Simulation summary

Q: What does DFT (PBEsol) give for antimony replacing arsenic in zinc-blende BAs (neutral charge state)?
A: The distance from Sb to B (the 4 nearest B) is 2.20 Å and the stretching force constant between Sb and B (the 4 nearest B) is 10.0 eV/Å².